Simulation summary

Mg2Hg3S4Se in #160 was studied in PBEsol, where its formation energy equals -0.66 eV per atom.